Q: What does r²SCAN+rVV10 give for TaOBr2Cl (C2/m)?
A: The isochoric specific heat at 298 K is 0.285 J/(g K).